DFT results

With r²SCAN, we obtain for RhPdSb [P4/nmm] a bare intraband plasma frequency ħω_p of 3.31 eV, a minimum unscreened ħω_p over polarizations of 2.71 eV, a first (lowest) plasmon energy of 14.71 eV, a −Re(ε)/Im(ε) at a wavelength of 633 nm of 0.14, an absorptance averaged over the solar spectrum in the opaque limit of 42 % and a fraction of daylight transmitted by a 10-nm-thick film of 21 %.
Calculations on Ca3Pd5Zn2 [P4/mbm] with r²SCAN yield a bare intraband plasma frequency ħω_p of 4.42 eV, a minimum unscreened ħω_p over polarizations of 3.85 eV, a first (lowest) plasmon energy of 8.97 eV, a −Re(ε)/Im(ε) at a wavelength of 633 nm of 0.40, an absorptance averaged over the solar spectrum in the opaque limit of 33 % and a fraction of daylight transmitted by a 10-nm-thick film of 33 %.
Calculations on La5Cu2Ag5 [C2/m] with r²SCAN yield a bare intraband plasma frequency ħω_p of 2.74 eV, a minimum unscreened ħω_p over polarizations of 2.28 eV, a first (lowest) plasmon energy of 10.74 eV, a −Re(ε)/Im(ε) at a wavelength of 633 nm of 0.95, an absorptance averaged over the solar spectrum in the opaque limit of 36 % and a fraction of daylight transmitted by a 10-nm-thick film of 43 %.
With r²SCAN, we obtain for VRh8Ga2 [C2/m] a bare intraband plasma frequency ħω_p of 2.94 eV, a minimum unscreened ħω_p over polarizations of 2.63 eV, a first (lowest) plasmon energy of 23.84 eV, a −Re(ε)/Im(ε) at a wavelength of 633 nm of 0.42, an absorptance averaged over the solar spectrum in the opaque limit of 28 % and a fraction of daylight transmitted by a 10-nm-thick film of 10 %.
Calculations on IrPd5 [P-6m2] with r²SCAN yield a bare intraband plasma frequency ħω_p of 5.83 eV, a minimum unscreened ħω_p over polarizations of 4.59 eV, a first (lowest) plasmon energy of 8.05 eV, a −Re(ε)/Im(ε) at a wavelength of 633 nm of 0.62, an absorptance averaged over the solar spectrum in the opaque limit of 26 % and a fraction of daylight transmitted by a 10-nm-thick film of 19 %.
With r²SCAN, we obtain for Ti3Pt2Ga3 [P-62m] a bare intraband plasma frequency ħω_p of 3.19 eV, a minimum unscreened ħω_p over polarizations of 2.97 eV, a first (lowest) plasmon energy of 14.58 eV, a −Re(ε)/Im(ε) at a wavelength of 633 nm of 0.11, an absorptance averaged over the solar spectrum in the opaque limit of 40 % and a fraction of daylight transmitted by a 10-nm-thick film of 22 %.
Calculations on Y3Mg3PdCuZn [P-6] with r²SCAN yield a bare intraband plasma frequency ħω_p of 3.71 eV, a minimum unscreened ħω_p over polarizations of 3.13 eV, a first (lowest) plasmon energy of 12.21 eV, a −Re(ε)/Im(ε) at a wavelength of 633 nm of 0.48, an absorptance averaged over the solar spectrum in the opaque limit of 34 % and a fraction of daylight transmitted by a 10-nm-thick film of 28 %.
Calculations on Pt2Cu9Au [P4/mmm] with r²SCAN yield a bare intraband plasma frequency ħω_p of 6.29 eV, a minimum unscreened ħω_p over polarizations of 6.20 eV, a −Re(ε)/Im(ε) at a wavelength of 633 nm of 0.74, an absorptance averaged over the solar spectrum in the opaque limit of 30 %, a fraction of daylight transmitted by a 10-nm-thick film of 27 % and a spectral extent of optical hyperbolicity of 0.00 eV.
With r²SCAN, we obtain for La4AuIn3 [P4/mmm] a bare intraband plasma frequency ħω_p of 3.54 eV, a minimum unscreened ħω_p over polarizations of 3.45 eV, a first (lowest) plasmon energy of 11.54 eV, a −Re(ε)/Im(ε) at a wavelength of 633 nm of 0.22, an absorptance averaged over the solar spectrum in the opaque limit of 40 % and a fraction of daylight transmitted by a 10-nm-thick film of 24 %.
With r²SCAN, we obtain for Sc6CO5 [C2/m] a bare intraband plasma frequency ħω_p of 5.21 eV, a minimum unscreened ħω_p over polarizations of 5.05 eV, a first (lowest) plasmon energy of 2.86 eV, a transparency window width above the plasmon energy of 0.32 eV, a −Re(ε)/Im(ε) at a wavelength of 633 nm of 3.8 and an absorptance averaged over the solar spectrum in the opaque limit of 24 %.
With r²SCAN, we obtain for Sc2N [R-3m] a bare intraband plasma frequency ħω_p of 3.53 eV, a minimum unscreened ħω_p over polarizations of 2.03 eV, a first (lowest) plasmon energy of 12.59 eV, an absorptance averaged over the solar spectrum in the opaque limit of 53 %, a fraction of daylight transmitted by a 10-nm-thick film of 47 % and a spectral extent of optical hyperbolicity of 0.00 eV.
With r²SCAN, we obtain for BaCaPdSi3 [Fmmm] a bare intraband plasma frequency ħω_p of 2.62 eV, a minimum unscreened ħω_p over polarizations of 1.46 eV, a first (lowest) plasmon energy of 12.21 eV, an absorptance averaged over the solar spectrum in the opaque limit of 56 %, a fraction of daylight transmitted by a 10-nm-thick film of 45 % and a spectral extent of optical hyperbolicity of 0.00 eV.
With r²SCAN, we obtain for Ca2Rh3In [R-3m] a bare intraband plasma frequency ħω_p of 3.90 eV, a minimum unscreened ħω_p over polarizations of 3.62 eV, a first (lowest) plasmon energy of 8.47 eV, a −Re(ε)/Im(ε) at a wavelength of 633 nm of 0.45, an absorptance averaged over the solar spectrum in the opaque limit of 35 % and a fraction of daylight transmitted by a 10-nm-thick film of 27 %.
With r²SCAN, we obtain for Ca2Zn3Ge [Pmc21] a bare intraband plasma frequency ħω_p of 3.45 eV, a minimum unscreened ħω_p over polarizations of 2.56 eV, a first (lowest) plasmon energy of 12.81 eV, an absorptance averaged over the solar spectrum in the opaque limit of 45 %, a fraction of daylight transmitted by a 10-nm-thick film of 19 % and a spectral extent of optical hyperbolicity of 0.00 eV.
With r²SCAN, we obtain for ScTiAu4Al2 [P4/mmm] a bare intraband plasma frequency ħω_p of 4.76 eV, a minimum unscreened ħω_p over polarizations of 4.52 eV, a first (lowest) plasmon energy of 12.71 eV, an absorptance averaged over the solar spectrum in the opaque limit of 44 %, a fraction of daylight transmitted by a 10-nm-thick film of 26 % and a spectral extent of optical hyperbolicity of 0.00 eV.
Calculations on YB [R-3m] with r2SCAN+rVV10 yield a bare intraband plasma frequency ħω_p of 4.12 eV, a minimum unscreened ħω_p over polarizations of 3.31 eV, a first (lowest) plasmon energy of 15.54 eV, a −Re(ε)/Im(ε) at a wavelength of 633 nm of 0.22, an absorptance averaged over the solar spectrum in the opaque limit of 49 % and a fraction of daylight transmitted by a 10-nm-thick film of 46 %.
With r²SCAN, we obtain for Pd5SbSe [P4/mmm] a bare intraband plasma frequency ħω_p of 4.56 eV, a minimum unscreened ħω_p over polarizations of 4.16 eV, a first (lowest) plasmon energy of 14.84 eV, a −Re(ε)/Im(ε) at a wavelength of 633 nm of 0.28, an absorptance averaged over the solar spectrum in the opaque limit of 41 % and a fraction of daylight transmitted by a 10-nm-thick film of 31 %.
With r²SCAN, we obtain for Y4Au3Ga [Pmm2] a bare intraband plasma frequency ħω_p of 2.99 eV, a minimum unscreened ħω_p over polarizations of 1.67 eV, a first (lowest) plasmon energy of 12.79 eV, a −Re(ε)/Im(ε) at a wavelength of 633 nm of 0.40, an absorptance averaged over the solar spectrum in the opaque limit of 41 % and a fraction of daylight transmitted by a 10-nm-thick film of 36 %.
Calculations on MgPd5As2 [C2/m] with r²SCAN yield a bare intraband plasma frequency ħω_p of 4.02 eV, a minimum unscreened ħω_p over polarizations of 3.70 eV, a −Re(ε)/Im(ε) at a wavelength of 633 nm of 0.23, an absorptance averaged over the solar spectrum in the opaque limit of 40 %, a fraction of daylight transmitted by a 10-nm-thick film of 29 % and a spectral extent of optical hyperbolicity of 0.00 eV.
Calculations on Sr3Ag2Sn4 [C2/m] with r²SCAN yield a bare intraband plasma frequency ħω_p of 3.08 eV, a minimum unscreened ħω_p over polarizations of 1.86 eV, a first (lowest) plasmon energy of 11.60 eV, an absorptance averaged over the solar spectrum in the opaque limit of 52 %, a fraction of daylight transmitted by a 10-nm-thick film of 26 % and a spectral extent of optical hyperbolicity of 0.00 eV.
With r2SCAN+rVV10, we obtain for Ba2MgZnSb4 [I-4m2] a bare intraband plasma frequency ħω_p of 3.29 eV, a minimum unscreened ħω_p over polarizations of 0.20 eV, a first (lowest) plasmon energy of 12.10 eV, an absorptance averaged over the solar spectrum in the opaque limit of 56 %, a fraction of daylight transmitted by a 10-nm-thick film of 56 % and a spectral extent of optical hyperbolicity of 1.19 eV.
Calculations on TaNb6Pt [Amm2] with r²SCAN yield a bare intraband plasma frequency ħω_p of 5.00 eV, a minimum unscreened ħω_p over polarizations of 4.45 eV, a first (lowest) plasmon energy of 13.19 eV, a −Re(ε)/Im(ε) at a wavelength of 633 nm of 0.47, an absorptance averaged over the solar spectrum in the opaque limit of 30 % and a fraction of daylight transmitted by a 10-nm-thick film of 17 %.
Calculations on Yb2MgSi2 [P4/mbm] with r²SCAN yield a bare intraband plasma frequency ħω_p of 2.25 eV, a minimum unscreened ħω_p over polarizations of 2.00 eV, a first (lowest) plasmon energy of 14.73 eV, an absorptance averaged over the solar spectrum in the opaque limit of 51 %, a fraction of daylight transmitted by a 10-nm-thick film of 32 % and a spectral extent of optical hyperbolicity of 0.00 eV.
With r²SCAN, we obtain for HfRhPdAu [Pmmm] a bare intraband plasma frequency ħω_p of 2.52 eV, a first (lowest) plasmon energy of 12.66 eV, an absorptance averaged over the solar spectrum in the opaque limit of 44 %, a fraction of daylight transmitted by a 10-nm-thick film of 9 %, a spectral extent of optical hyperbolicity of 0.00 eV and a mean interband ε″ (800–2500 nm) of 9.9.
Calculations on Ti2AlSn [P4/mmm] with r²SCAN yield a bare intraband plasma frequency ħω_p of 4.09 eV, a minimum unscreened ħω_p over polarizations of 3.58 eV, a first (lowest) plasmon energy of 16.34 eV, an absorptance averaged over the solar spectrum in the opaque limit of 45 %, a fraction of daylight transmitted by a 10-nm-thick film of 31 % and a spectral extent of optical hyperbolicity of 0.00 eV.
With r²SCAN, we obtain for Ti5Rh6Zn [Immm] a bare intraband plasma frequency ħω_p of 4.16 eV, a minimum unscreened ħω_p over polarizations of 2.80 eV, a first (lowest) plasmon energy of 11.59 eV, an absorptance averaged over the solar spectrum in the opaque limit of 43 %, a fraction of daylight transmitted by a 10-nm-thick film of 22 % and a spectral extent of optical hyperbolicity of 0.00 eV.
With r2SCAN+rVV10, we obtain for La4BiPTe2 [P2/m] a bare intraband plasma frequency ħω_p of 3.14 eV, a minimum unscreened ħω_p over polarizations of 2.91 eV, a first (lowest) plasmon energy of 1.28 eV, a transparency window width above the plasmon energy of 0.00 eV, an absorptance averaged over the solar spectrum in the opaque limit of 65 % and a fraction of daylight transmitted by a 10-nm-thick film of 54 %.
Calculations on Hf5NbZn4 [P4/mmm] with r²SCAN yield a bare intraband plasma frequency ħω_p of 3.48 eV, a minimum unscreened ħω_p over polarizations of 1.74 eV, a first (lowest) plasmon energy of 16.63 eV, an absorptance averaged over the solar spectrum in the opaque limit of 44 %, a fraction of daylight transmitted by a 10-nm-thick film of 20 % and a spectral extent of optical hyperbolicity of 0.00 eV.
With r²SCAN, we obtain for Pt6Zn5Ga [Immm] a bare intraband plasma frequency ħω_p of 7.04 eV, a minimum unscreened ħω_p over polarizations of 5.96 eV, a first (lowest) plasmon energy of 16.13 eV, a −Re(ε)/Im(ε) at a wavelength of 633 nm of 0.38, an absorptance averaged over the solar spectrum in the opaque limit of 35 % and a fraction of daylight transmitted by a 10-nm-thick film of 34 %.
With r²SCAN, we obtain for TiRhAu [Imm2] a bare intraband plasma frequency ħω_p of 3.70 eV, a minimum unscreened ħω_p over polarizations of 3.02 eV, a first (lowest) plasmon energy of 11.36 eV, an absorptance averaged over the solar spectrum in the opaque limit of 46 %, a fraction of daylight transmitted by a 10-nm-thick film of 14 % and a spectral extent of optical hyperbolicity of 0.00 eV.
Calculations on Ti4GaSi7 [I-4m2] with r²SCAN yield a bare intraband plasma frequency ħω_p of 2.59 eV, a minimum unscreened ħω_p over polarizations of 1.75 eV, a first (lowest) plasmon energy of 18.79 eV, an absorptance averaged over the solar spectrum in the opaque limit of 46 %, a fraction of daylight transmitted by a 10-nm-thick film of 17 % and a spectral extent of optical hyperbolicity of 0.00 eV.
With r²SCAN, we obtain for LaZn6Ga2 [P4/mmm] a bare intraband plasma frequency ħω_p of 5.62 eV, a minimum unscreened ħω_p over polarizations of 5.49 eV, a first (lowest) plasmon energy of 13.08 eV, a −Re(ε)/Im(ε) at a wavelength of 633 nm of 0.23, an absorptance averaged over the solar spectrum in the opaque limit of 32 % and a fraction of daylight transmitted by a 10-nm-thick film of 14 %.